Relaxed structures from a DFT study of S on N's site at the perfect basal screw dislocation in GaN (P63mc)

They can include metastable forms and reference structures, such as a clean host or a free molecule. Learned potentials proposed many of the starting structures, and made any amorphous part.

The defect in the perfect supercell (Ga288N287S, charge -1), relaxed in r2SCAN:
576
Lattice="16.5425 -15.5511 0 16.5425 15.5511 0 0 0 12.7345" pbc="T T T"
N 20.225 -10.988 0
Ga 12.858 -10.358 -0.001
Ga 18.381 -10.362 0.001
N 12.865 -8.41 0
N 18.38 -8.413 0.001
N 23.893 -8.415 0
Ga 9.192 -7.779 0
Ga 14.703 -7.772 0.001
Ga 20.219 -7.772 -0.001
N 9.193 -5.826 0
N 14.705 -5.822 0.001
N 20.218 -5.821 0
N 25.73 -5.827 0
Ga 7.357 -5.191 0
Ga 12.867 -5.184 0
Ga 18.38 -5.182 0.001
Ga 23.892 -5.185 0
N 7.355 -3.236 0.001
N 12.868 -3.232 0
N 18.38 -3.231 0
N 23.891 -3.233 0
Ga 9.196 -2.597 0
Ga 14.706 -2.594 0
Ga 20.217 -2.594 0
Ga 25.726 -2.597 -0.001
N 9.197 -0.643 0.001
N 14.706 -0.641 0.001
N 20.217 -0.642 0.001
Ga 7.365 -0.003 0.001
Ga 12.87 -0.004 0.001
Ga 18.38 -0.004 0.001
Ga 23.886 -0.004 0
N 7.355 1.95 -0.001
N 12.867 1.949 0
N 18.38 1.949 0
N 23.892 1.948 0
Ga 9.195 2.589 0
Ga 14.705 2.585 0
Ga 20.218 2.585 0
Ga 25.727 2.589 -0.001
N 9.191 4.541 0
N 14.703 4.539 0.001
N 20.219 4.539 0
N 25.733 4.542 0
Ga 7.355 5.184 0
Ga 12.864 5.174 0
Ga 18.381 5.173 0
Ga 23.894 5.178 0
N 12.86 7.127 -0.001
N 18.382 7.131 -0.001
N 23.897 7.131 0
Ga 9.189 7.772 0
Ga 20.229 7.752 -0.001
N 15.59 -13.554 1.592
Ga 17.461 -12.968 1.592
N 11.947 -11.006 1.592
N 17.461 -11.017 1.592
Ga 15.622 -10.362 1.592
Ga 21.147 -10.352 1.592
N 10.11 -8.417 1.592
N 15.624 -8.413 1.592
N 21.139 -8.406 1.592
Ga 11.946 -7.773 1.592
Ga 17.461 -7.77 1.592
Ga 22.978 -7.772 1.592
N 6.437 -5.828 1.592
N 11.949 -5.822 1.592
N 17.462 -5.821 1.592
N 22.975 -5.822 1.592
Ga 10.111 -5.186 1.592
Ga 15.624 -5.182 1.592
Ga 21.136 -5.184 1.592
Ga 26.646 -5.19 1.592
N 4.594 -3.235 1.592
N 10.112 -3.234 1.592
N 15.624 -3.231 1.592
N 21.135 -3.232 1.592
N 26.645 -3.236 1.592
Ga 6.44 -2.597 1.592
Ga 11.95 -2.595 1.592
Ga 17.461 -2.593 1.592
Ga 22.972 -2.595 1.592
Ga 28.479 -2.599 1.592
S 0.916 -0.666 1.591
N 6.439 -0.642 1.592
N 11.951 -0.642 1.592
N 17.462 -0.641 1.592
N 22.972 -0.643 1.592
N 28.475 -0.642 1.592
Ga 4.611 0.007 1.592
Ga 10.116 -0.004 1.592
Ga 15.624 -0.004 1.592
Ga 21.134 -0.004 1.592
Ga 26.633 -0.003 1.592
Ga 31.877 0.099 1.592
N 10.111 1.949 1.592
N 15.624 1.949 1.592
N 21.136 1.949 1.592
N 26.646 1.95 1.592
N 4.596 1.958 1.592
Ga 6.444 2.593 1.592
Ga 11.949 2.586 1.592
Ga 17.461 2.586 1.592
Ga 22.974 2.586 1.592
Ga 28.48 2.595 1.592
N 6.435 4.545 1.592
N 11.946 4.538 1.592
N 17.461 4.54 1.592
N 22.978 4.538 1.592
Ga 10.109 5.179 1.592
Ga 15.622 5.174 1.592
Ga 21.14 5.17 1.592
Ga 26.648 5.183 1.592
N 10.106 7.132 1.592
N 15.621 7.131 1.592
N 21.144 7.123 1.592
Ga 11.944 7.766 1.592
Ga 17.461 7.758 1.592
Ga 22.98 7.768 1.592
N 11.943 9.721 1.592
N 17.461 9.729 1.592
Ga 15.586 10.3 1.592
Ga 21.144 10.354 1.592
N 15.584 12.258 1.592
Ga 17.461 12.613 1.592
N 18.398 -13.554 3.21
Ga 14.683 -12.927 3.204
N 14.7 -10.989 3.189
N 20.225 -10.988 3.184
Ga 12.858 -10.358 3.185
Ga 18.381 -10.362 3.183
N 12.865 -8.41 3.184
N 18.38 -8.413 3.183
N 23.893 -8.415 3.184
Ga 9.192 -7.779 3.184
Ga 14.703 -7.772 3.183
Ga 20.219 -7.772 3.185
N 9.193 -5.826 3.184
N 14.705 -5.822 3.184
N 20.217 -5.821 3.184
N 25.73 -5.827 3.184
Ga 7.357 -5.191 3.184
Ga 12.867 -5.184 3.184
Ga 18.38 -5.182 3.184
Ga 23.892 -5.185 3.184
N 7.355 -3.236 3.183
N 12.868 -3.232 3.184
N 18.38 -3.231 3.184
N 23.891 -3.233 3.184
N 29.399 -3.239 3.185
Ga 3.688 -2.609 3.191
Ga 9.195 -2.597 3.184
Ga 14.706 -2.594 3.184
Ga 20.217 -2.594 3.184
Ga 25.726 -2.597 3.185
N 3.728 -0.645 3.213
N 9.197 -0.643 3.183
N 14.706 -0.641 3.184
N 20.217 -0.642 3.184
N 25.725 -0.643 3.186
N 31.192 -0.645 3.211
Ga 7.365 -0.003 3.184
Ga 12.87 -0.004 3.184
Ga 18.38 -0.004 3.184
Ga 23.886 -0.004 3.185
Ga 29.349 0 3.209
N 7.355 1.95 3.184
N 12.867 1.949 3.184
N 18.38 1.949 3.184
N 23.892 1.948 3.184
N 29.399 1.953 3.187
Ga 3.706 2.624 3.188
Ga 9.195 2.589 3.184
Ga 14.705 2.585 3.184
Ga 20.218 2.585 3.184
Ga 25.727 2.589 3.185
N 9.191 4.541 3.185
N 14.703 4.539 3.184
N 20.219 4.539 3.185
N 25.733 4.542 3.184
Ga 7.355 5.184 3.185
Ga 12.864 5.174 3.184
Ga 18.381 5.173 3.185
Ga 23.894 5.178 3.184
N 12.86 7.127 3.185
N 18.382 7.131 3.185
N 23.897 7.131 3.184
Ga 9.189 7.772 3.184
Ga 14.697 7.752 3.191
Ga 20.229 7.752 3.185
N 14.692 9.706 3.197
N 20.236 9.705 3.187
Ga 18.4 10.299 3.214
Ga 12.855 10.356 3.187
N 18.401 12.258 3.216
Ga 14.69 12.942 3.188
Ga 1.983 0.098 3.425
N 15.624 -13.593 4.774
Ga 17.452 -12.926 4.798
N 11.945 -11.006 4.777
N 17.458 -10.988 4.781
Ga 15.619 -10.351 4.782
Ga 21.144 -10.357 4.781
N 10.11 -8.417 4.776
N 15.623 -8.405 4.777
N 21.138 -8.409 4.777
Ga 11.947 -7.775 4.777
Ga 17.462 -7.771 4.776
Ga 22.977 -7.774 4.776
N 6.44 -5.83 4.777
N 11.949 -5.823 4.776
N 17.462 -5.821 4.776
N 22.974 -5.823 4.776
Ga 10.112 -5.187 4.776
Ga 15.624 -5.183 4.776
Ga 21.137 -5.184 4.776
Ga 26.645 -5.19 4.777
N 4.604 -3.24 4.78
N 10.112 -3.235 4.775
N 15.624 -3.232 4.775
N 21.135 -3.232 4.776
N 26.644 -3.237 4.777
Ga 6.446 -2.602 4.779
Ga 11.951 -2.595 4.775
Ga 17.461 -2.593 4.775
Ga 22.972 -2.595 4.776
Ga 28.478 -2.602 4.78
N 0.919 -0.646 4.824
N 6.464 -0.648 4.784
N 11.952 -0.643 4.775
N 17.462 -0.641 4.775
N 22.971 -0.643 4.777
N 28.464 -0.648 4.793
Ga 4.65 0 4.806
Ga 10.117 -0.004 4.775
Ga 15.625 -0.004 4.775
Ga 21.134 -0.004 4.776
Ga 26.63 -0.003 4.783
Ga 32.158 0.007 4.782
N 10.111 1.949 4.776
N 15.623 1.949 4.775
N 21.136 1.948 4.776
N 26.645 1.95 4.777
N 4.604 1.953 4.779
Ga 6.446 2.595 4.779
Ga 11.95 2.586 4.776
Ga 17.462 2.585 4.776
Ga 22.973 2.586 4.776
Ga 28.478 2.595 4.781
N 6.436 4.546 4.777
N 11.947 4.539 4.777
N 17.462 4.539 4.776
N 22.977 4.539 4.776
Ga 10.11 5.179 4.776
Ga 15.622 5.17 4.778
Ga 21.139 5.173 4.778
Ga 26.648 5.183 4.777
N 10.107 7.132 4.776
N 15.621 7.123 4.779
N 21.142 7.126 4.779
Ga 11.943 7.768 4.777
Ga 17.458 7.751 4.783
Ga 22.98 7.767 4.777
N 11.941 9.722 4.779
N 17.455 9.705 4.79
Ga 15.621 10.354 4.778
Ga 21.148 10.355 4.781
N 15.625 12.316 4.772
Ga 17.464 12.941 4.784
N 18.383 -13.597 6.371
Ga 14.698 -12.957 6.372
N 14.703 -11.006 6.369
N 20.219 -11.004 6.368
Ga 12.864 -10.366 6.369
Ga 18.384 -10.355 6.372
N 12.867 -8.415 6.367
N 18.381 -8.408 6.368
N 23.894 -8.416 6.368
Ga 9.192 -7.78 6.368
Ga 14.703 -7.77 6.369
Ga 20.22 -7.77 6.369
N 9.195 -5.827 6.368
N 14.705 -5.82 6.368
N 20.218 -5.82 6.368
N 25.729 -5.827 6.369
Ga 7.359 -5.191 6.369
Ga 12.867 -5.184 6.368
Ga 18.38 -5.182 6.367
Ga 23.892 -5.186 6.368
N 7.36 -3.238 6.369
N 12.868 -3.232 6.367
N 18.379 -3.231 6.367
N 23.89 -3.234 6.368
N 29.408 -3.236 6.367
Ga 3.683 -2.601 6.37
Ga 9.198 -2.597 6.369
Ga 14.706 -2.594 6.367
Ga 20.216 -2.594 6.367
Ga 25.726 -2.597 6.369
N 3.684 -0.642 6.372
N 9.205 -0.644 6.37
N 14.707 -0.642 6.367
N 20.216 -0.642 6.367
N 25.721 -0.644 6.373
N 31.242 -0.642 6.366
Ga 1.846 0.001 6.409
Ga 7.375 -0.003 6.375
Ga 12.871 -0.004 6.367
Ga 18.379 -0.004 6.367
Ga 23.885 -0.004 6.37
Ga 29.4 -0.003 6.371
N 7.359 1.95 6.369
N 12.867 1.948 6.367
N 18.38 1.948 6.367
N 23.891 1.949 6.368
N 29.406 1.95 6.367
Ga 3.683 2.597 6.37
Ga 9.198 2.59 6.369
Ga 14.705 2.585 6.368
Ga 20.217 2.585 6.368
Ga 25.727 2.589 6.369
N 9.191 4.542 6.368
N 14.703 4.538 6.369
N 20.219 4.537 6.369
N 25.732 4.541 6.368
Ga 7.356 5.184 6.369
Ga 12.866 5.177 6.368
Ga 18.382 5.172 6.369
Ga 23.894 5.178 6.368
N 12.865 7.131 6.368
N 18.383 7.125 6.371
N 23.897 7.131 6.368
Ga 9.189 7.772 6.368
Ga 14.702 7.766 6.369
Ga 20.221 7.764 6.369
N 14.702 9.722 6.369
N 20.221 9.719 6.368
Ga 12.863 10.36 6.369
Ga 18.384 10.353 6.373
N 18.385 12.31 6.37
Ga 14.7 12.953 6.368
N 15.624 -13.6 7.959
Ga 17.46 -12.949 7.959
N 11.947 -11.009 7.959
N 17.461 -11.001 7.96
Ga 15.622 -10.362 7.959
Ga 21.141 -10.364 7.959
N 10.111 -8.418 7.959
N 15.623 -8.412 7.959
N 21.137 -8.414 7.959
Ga 11.948 -7.776 7.959
Ga 17.46 -7.769 7.959
Ga 22.976 -7.776 7.959
N 6.437 -5.829 7.959
N 11.951 -5.825 7.959
N 17.461 -5.819 7.96
N 22.973 -5.824 7.96
Ga 10.114 -5.188 7.959
Ga 15.623 -5.181 7.959
Ga 21.136 -5.183 7.959
Ga 26.648 -5.189 7.96
N 4.601 -3.238 7.959
N 10.115 -3.236 7.959
N 15.624 -3.23 7.959
N 21.134 -3.232 7.959
N 26.649 -3.235 7.959
Ga 6.442 -2.599 7.959
Ga 11.952 -2.595 7.959
Ga 17.461 -2.593 7.959
Ga 22.971 -2.595 7.959
Ga 28.485 -2.598 7.959
N 0.909 -0.652 7.96
N 6.445 -0.644 7.96
N 11.956 -0.643 7.96
N 17.462 -0.641 7.96
N 22.968 -0.643 7.96
N 28.484 -0.644 7.96
Ga 4.613 -0.002 7.959
Ga 10.123 -0.003 7.959
Ga 15.624 -0.005 7.959
Ga 21.132 -0.005 7.959
Ga 26.644 -0.004 7.959
Ga 32.157 -0.002 7.959
N 10.114 1.949 7.959
N 15.623 1.948 7.959
N 21.136 1.948 7.959
N 26.649 1.949 7.959
N 4.6 1.951 7.959
Ga 6.441 2.592 7.959
Ga 11.951 2.588 7.959
Ga 17.461 2.584 7.959
Ga 22.972 2.587 7.959
Ga 28.484 2.59 7.959
N 6.434 4.544 7.96
N 11.948 4.54 7.96
N 17.46 4.537 7.96
N 22.976 4.54 7.959
Ga 10.111 5.18 7.96
Ga 15.623 5.175 7.959
Ga 21.138 5.176 7.959
Ga 26.651 5.181 7.959
N 10.108 7.133 7.959
N 15.623 7.13 7.959
N 21.14 7.129 7.959
Ga 11.945 7.769 7.959
Ga 17.461 7.763 7.959
Ga 22.978 7.768 7.959
N 11.945 9.723 7.96
N 17.46 9.719 7.96
Ga 15.621 10.358 7.96
Ga 21.143 10.357 7.959
N 15.622 12.315 7.959
Ga 17.46 12.944 7.959
N 18.383 -13.597 9.547
Ga 14.698 -12.957 9.547
Ga 18.384 -10.355 9.547
Ga 14.703 -7.77 9.55
Ga 20.22 -7.77 9.55
Ga 7.359 -5.191 9.549
N 7.36 -3.238 9.549
Ga 3.683 -2.601 9.548
Ga 25.726 -2.597 9.549
N 3.684 -0.642 9.547
N 9.205 -0.644 9.549
N 25.721 -0.644 9.546
Ga 1.846 0.001 9.51
Ga 7.375 -0.003 9.544
Ga 23.885 -0.004 9.549
Ga 29.4 -0.003 9.547
N 7.359 1.95 9.549
Ga 3.683 2.597 9.548
Ga 25.727 2.589 9.549
Ga 18.382 5.172 9.55
N 18.383 7.125 9.548
Ga 14.702 7.766 9.55
Ga 18.384 10.353 9.546
N 18.385 12.31 9.548
N 14.703 -11.006 9.55
N 20.219 -11.004 9.551
Ga 12.864 -10.366 9.55
N 12.867 -8.415 9.551
N 18.381 -8.408 9.55
N 23.894 -8.416 9.551
Ga 9.192 -7.78 9.55
N 9.195 -5.827 9.551
N 14.705 -5.82 9.551
N 20.218 -5.82 9.551
N 25.729 -5.827 9.55
Ga 12.867 -5.184 9.551
Ga 18.38 -5.182 9.551
Ga 23.892 -5.186 9.55
N 12.868 -3.232 9.551
N 18.379 -3.231 9.551
N 23.89 -3.234 9.55
N 29.408 -3.236 9.551
Ga 9.198 -2.597 9.55
Ga 14.706 -2.594 9.552
Ga 20.216 -2.594 9.551
N 14.707 -0.642 9.552
N 20.216 -0.642 9.552
N 31.242 -0.642 9.553
Ga 12.871 -0.004 9.552
Ga 18.379 -0.004 9.552
N 12.867 1.948 9.551
N 18.38 1.948 9.551
N 23.891 1.949 9.55
N 29.406 1.95 9.551
Ga 9.198 2.59 9.55
Ga 14.705 2.585 9.551
Ga 20.217 2.585 9.551
N 9.191 4.542 9.551
N 14.703 4.538 9.55
N 20.219 4.537 9.55
N 25.732 4.541 9.55
Ga 7.356 5.184 9.55
Ga 12.866 5.177 9.551
Ga 23.894 5.178 9.551
N 12.865 7.131 9.551
N 23.897 7.131 9.55
Ga 9.189 7.772 9.55
Ga 20.221 7.764 9.55
N 14.702 9.723 9.551
N 20.221 9.719 9.551
Ga 12.863 10.36 9.55
Ga 14.7 12.953 9.55
N 15.624 -13.593 11.145
Ga 17.452 -12.926 11.12
N 11.945 -11.006 11.142
N 17.458 -10.988 11.138
Ga 15.619 -10.351 11.137
Ga 21.144 -10.357 11.138
N 10.11 -8.417 11.143
N 15.623 -8.405 11.141
N 21.138 -8.409 11.141
Ga 11.947 -7.775 11.142
Ga 17.462 -7.771 11.143
Ga 22.977 -7.774 11.143
N 6.44 -5.83 11.142
N 11.949 -5.823 11.143
N 17.462 -5.821 11.143
N 22.974 -5.823 11.143
Ga 10.112 -5.187 11.143
Ga 15.624 -5.183 11.143
Ga 21.137 -5.184 11.143
Ga 26.645 -5.19 11.142
N 4.604 -3.24 11.139
N 10.112 -3.235 11.143
N 15.624 -3.232 11.143
N 21.135 -3.232 11.143
N 26.644 -3.237 11.142
Ga 6.446 -2.602 11.14
Ga 11.951 -2.595 11.143
Ga 17.461 -2.593 11.143
Ga 22.972 -2.595 11.142
Ga 28.478 -2.602 11.138
N 0.919 -0.646 11.094
N 6.464 -0.648 11.134
N 11.952 -0.643 11.143
N 17.462 -0.641 11.144
N 22.971 -0.643 11.142
N 28.464 -0.648 11.126
Ga 4.65 0 11.112
Ga 10.117 -0.004 11.143
Ga 15.625 -0.004 11.143
Ga 21.134 -0.004 11.143
Ga 26.63 -0.003 11.135
Ga 32.158 0.007 11.136
N 10.111 1.949 11.143
N 15.623 1.949 11.143
N 21.136 1.948 11.143
N 26.645 1.95 11.141
N 4.604 1.953 11.139
Ga 6.446 2.595 11.139
Ga 11.95 2.586 11.143
Ga 17.462 2.585 11.143
Ga 22.973 2.586 11.142
Ga 28.478 2.595 11.137
N 6.436 4.546 11.142
N 11.947 4.539 11.142
N 17.462 4.539 11.143
N 22.977 4.539 11.143
Ga 10.11 5.179 11.143
Ga 15.622 5.17 11.141
Ga 21.139 5.173 11.141
Ga 26.648 5.183 11.142
N 10.106 7.132 11.142
N 15.621 7.123 11.139
N 21.142 7.126 11.139
Ga 11.943 7.768 11.142
Ga 17.458 7.751 11.135
Ga 22.98 7.767 11.142
N 11.941 9.722 11.14
N 17.455 9.705 11.129
Ga 15.621 10.354 11.141
Ga 21.148 10.355 11.138
N 15.625 12.316 11.147
Ga 17.464 12.941 11.134
Ga 1.983 0.099 12.494
N 18.398 -13.554 12.708
Ga 14.683 -12.927 12.714
N 14.7 -10.989 12.73
N 29.399 -3.239 12.733
Ga 3.688 -2.61 12.727
N 3.728 -0.645 12.706
N 25.725 -0.643 12.733
N 31.192 -0.645 12.708
Ga 29.349 0 12.71
N 29.399 1.953 12.731
Ga 3.706 2.625 12.73
Ga 14.697 7.752 12.728
N 14.692 9.706 12.722
N 20.236 9.705 12.732
Ga 18.4 10.299 12.705
Ga 12.855 10.356 12.732
N 18.401 12.258 12.703
Ga 14.69 12.942 12.731
